1. amorphous In-Ga oxide (In:Ga = 1:5), Ga atom (bonded to 4 O; 3.68 Å from the defect) at interstitial H (charge -1; as H on metal; nearest metals Ga at 1.5 Å, In at 2.3 Å, Ga at 2.3 Å, Ga at 3.5 Å and Ga at 3.5 Å): HSE06 on r2SCAN geometries (remark: such values missed their lab check; a learned potential made the glass; usually not the lowest form at this charge; includes a lasting rearrangement of the glass) C_Q(⁷¹Ga) 20.6 MHz
2. a-InGaZnO (In:Ga:Zn = 1:4:1), Ga atom (bonded to 4 O; to 5 O without the defect; 2.57 Å from the defect) at an O vacancy (charge 0; the missing O was bonded to 1 In and 2 Ga; nearest metals Ga at 1.8 Å, In at 1.8 Å, Ga at 2.6 Å, Ga at 3.3 Å and Ga at 3.3 Å): HSE06 on r2SCAN geometries (remark: such values missed their lab check; a learned potential made the glass; the sign means little, as η is near 1) C_Q(⁷¹Ga) 14.3 MHz
3. amorphous Ga-Zn oxide (Ga:Zn = 5:1), Ga atom (bonded to 5 O; 2.77 Å from the defect) at interstitial H (charge -1; as H on metal; nearest metals Ga at 1.6 Å, Ga at 1.7 Å, Ga at 2.8 Å, Ga at 3.0 Å and Ga at 3.1 Å): r2SCAN meta-GGA (remark: such values missed their lab check; a learned potential made the glass; usually not the lowest form at this charge) C_Q(⁷¹Ga) -10.7 MHz, EFG asymmetry parameter η 0.47
4. amorphous ternary oxide containing gallium and zinc in a mole ratio of 2 to 1, Ga atom (bonded to 4 O; 3.64 Å from the defect) at an O vacancy holding two H (charge 0; as two H on metals; the missing O was bonded to 3 Ga; nearest metals Ga at 1.8 Å, Ga at 2.1 Å, Ga at 2.2 Å, Zn at 3.4 Å and Ga at 3.5 Å): r2SCAN meta-GGA (remark: such values missed their lab check; a learned potential made the glass; the sign means little, as η is near 1) C_Q(⁷¹Ga) 20.1 MHz, EFG asymmetry parameter η 0.91
5. amorphous Ga2O3 (a-Ga2O3), Ga atom (bonded to 5 O; to 4 O without the defect; 2.87 Å from the defect) at an O vacancy holding two H (charge +2; as one H on metal and a hydroxyl; the missing O was bonded to 3 Ga; nearest metals Ga at 1.8 Å, Ga at 1.8 Å, Ga at 2.3 Å, Ga at 2.9 Å and Ga at 3.3 Å): HSE06 on r2SCAN geometries (remark: such values missed their lab check; a learned potential made the glass) C_Q(⁷¹Ga) 10.4 MHz
6. amorphous In-Ga oxide (In:Ga = 1:2), Ga atom (bonded to 4 O; to 6 O without the defect; 2.24 Å from the defect) at an O vacancy (charge +2; the missing O was bonded to 2 In and 1 Ga; nearest metals In at 2.1 Å, Ga at 2.2 Å, In at 2.5 Å, In at 2.9 Å and In at 3.1 Å): LAK on r2SCAN geometries (remark: such values missed their lab check; a learned potential made the glass; includes a lasting rearrangement of the glass) C_Q(⁷¹Ga) 17.5 MHz
7. amorphous ternary oxide containing gallium and zinc in a mole ratio of 1 to 1, Ga atom (bonded to 4 O; 3.45 Å from the defect) at interstitial H (charge +1; as a hydroxyl; nearest metals Zn at 2.4 Å, Zn at 2.4 Å, Zn at 2.6 Å, Ga at 2.7 Å and Zn at 2.7 Å): LAK on r2SCAN geometries (remark: such values missed their lab check; a learned potential made the glass; includes a lasting rearrangement of the glass) C_Q(⁷¹Ga) -20.5 MHz